Computed values

We ran SevenNet-0 (machine-learned potential) on Ni₅InAs in P4/mmm, no. 123 and found that its stiffness matrix element C44 is 47.28 GPa, its Poisson's ratio (Voigt–Reuss–Hill average) is 0.394, its longitudinal sound speed in the polycrystalline material is 4.902 km s⁻¹, its isotropic aggregate VS is 2.049 km s⁻¹ and its θD^el is 292.0 K.
When Sn₂ZnN in P6₃/mmc, no. 194 (at the lattice parameters of Ti₂ZnN) is calculated with PET-OMat-S (machine-learned potential), the stiffness matrix element C44 is 74.12 GPa, the Poisson's ratio (Voigt–Reuss–Hill average) is 0.409, the longitudinal sound speed in the polycrystalline material is 5.883 km s⁻¹, the isotropic aggregate VS is 2.305 km s⁻¹ and the θD^el is 328.6 K.
When Mn3Pt in Pm-3n is calculated with DFT-r2SCAN, the stiffness matrix element C44 is 34.69 GPa, the largest local magnetic moment (spin contribution) is 3.823 μB, the Poisson's ratio (Voigt–Reuss–Hill average) is 0.316, the longitudinal sound speed in the polycrystalline material is 4.288 km s⁻¹, the isotropic aggregate VS is 2.225 km s⁻¹ and the θD^el is 299.4 K. In experiments on Mn3Pt (phase not stated), the ordered moment is 3 μB (for Mn, 77 K, atomically ordered).
When Cd₇Se₃Te₄ in R3m, no. 160 is calculated with Stillinger-Weber (force field), the stiffness matrix element C44 is 21.69 GPa, the Poisson's ratio (Voigt–Reuss–Hill average) is 0.284, the longitudinal sound speed in the polycrystalline material is 3.663 km s⁻¹, the isotropic aggregate VS is 2.010 km s⁻¹ and the θD^el is 212.0 K.
We ran PET-OMAD-S+D3(BJ) (machine-learned potential) on Ga₄B₃As₇ in R3m, no. 160 and found that its stiffness matrix element C44 is 44.97 GPa, its Poisson's ratio (Voigt–Reuss–Hill average) is 0.258, its HV (empirical estimate) is 7.600 GPa, its longitudinal sound speed in the polycrystalline material is 5.314 km s⁻¹, its isotropic aggregate VS is 3.034 km s⁻¹ and its θD^el is 382.1 K.
When Ti₅MoCu₂ in I4/mmm, no. 139 is calculated with EAM (force field), the stiffness matrix element C44 is 77.66 GPa, the Poisson's ratio (Voigt–Reuss–Hill average) is 0.331, the longitudinal sound speed in the polycrystalline material is 5.460 km s⁻¹, the isotropic aggregate VS is 2.742 km s⁻¹ and the θD^el is 362.8 K.
When LaCuSb₂O₇Cl in P4/mmm, no. 123 is calculated with SevenNet-l3i5 (machine-learned potential), the stiffness matrix element C44 is 18.85 GPa, the Poisson's ratio (Voigt–Reuss–Hill average) is 0.362, the longitudinal sound speed in the polycrystalline material is 5.789 km s⁻¹, the isotropic aggregate VS is 2.694 km s⁻¹ and the θD^el is 365.1 K.
When Pd12AuSn3 in P4/mmm is calculated with MACE-MPA-0 (machine-learned potential), the stiffness matrix element C44 is 66.97 GPa, the Poisson's ratio (Voigt–Reuss–Hill average) is 0.342, the longitudinal sound speed in the polycrystalline material is 4.268 km s⁻¹, the isotropic aggregate VS is 2.090 km s⁻¹ and the θD^el is 274.3 K.
We ran DFT-PBEsol on TiZnCd₂ in P4/mmm, no. 123 (at the lattice parameters of TiZnIn₂) (remark: doubtful: differences from other cells or methods may come from unequal k-meshes, smearings or other settings) and found that its stiffness matrix element C44 is 58.27 GPa.
We ran PET-OMAD-S+D3(BJ) (machine-learned potential) on Rb₂ZnSnTe₄ in I4̄2m, no. 121 (at the lattice parameters of Rb₂CdSnTe₄) and found that its stiffness matrix element C44 is 12.60 GPa, its Poisson's ratio (Voigt–Reuss–Hill average) is 0.232, its longitudinal sound speed in the polycrystalline material is 2.665 km s⁻¹, its isotropic aggregate VS is 1.574 km s⁻¹ and its θD^el is 163.3 K.
We ran SevenNet-l3i5 (machine-learned potential) on CdSc₂SnO₆ in R3, no. 146 (at the lattice parameters of MgSc₂SnO₆) and found that its stiffness matrix element C44 is 64.28 GPa, its Poisson's ratio (Voigt–Reuss–Hill average) is 0.367, its longitudinal sound speed in the polycrystalline material is 7.066 km s⁻¹, its isotropic aggregate VS is 3.238 km s⁻¹ and its θD^el is 476.5 K.
When MgPb₂Sn₂Te₅ in R3m, no. 160 is calculated with PET-OMAD-S (machine-learned potential), the stiffness matrix element C44 is 35.32 GPa, the Poisson's ratio (Voigt–Reuss–Hill average) is 0.288, the longitudinal sound speed in the polycrystalline material is 3.107 km s⁻¹, the isotropic aggregate VS is 1.694 km s⁻¹ and the θD^el is 179.2 K.
When Ir₄NiCu₅ in P3m1, no. 156 is calculated with MACE-MPA-0 (machine-learned potential), the stiffness matrix element C44 is 62.58 GPa, the Poisson's ratio (Voigt–Reuss–Hill average) is 0.327, the longitudinal sound speed in the polycrystalline material is 4.773 km s⁻¹, the isotropic aggregate VS is 2.421 km s⁻¹ and the θD^el is 342.6 K.
We ran GFN1-xTB (tight binding) on Ga₂AlP₂As in I4/mmm, no. 139 and found that its stiffness matrix element C44 is 20.72 GPa, its Poisson's ratio (Voigt–Reuss–Hill average) is 0.339, its longitudinal sound speed in the polycrystalline material is 5.078 km s⁻¹, its isotropic aggregate VS is 2.507 km s⁻¹ and its θD^el is 319.6 K.
We ran PET-OMat-S (machine-learned potential) on Hf₃Co₄Ga in P4/mmm, no. 123 and found that its stiffness matrix element C44 is 70.25 GPa, its Poisson's ratio (Voigt–Reuss–Hill average) is 0.306, its longitudinal sound speed in the polycrystalline material is 4.452 km s⁻¹, its isotropic aggregate VS is 2.356 km s⁻¹ and its θD^el is 318.9 K.
We ran PET-OMat-S (machine-learned potential) on RhNi₆Au in P4/mmm, no. 123 and found that its stiffness matrix element C44 is 106.4 GPa, its Poisson's ratio (Voigt–Reuss–Hill average) is 0.315, its longitudinal sound speed in the polycrystalline material is 5.170 km s⁻¹, its isotropic aggregate VS is 2.685 km s⁻¹ and its θD^el is 389.0 K.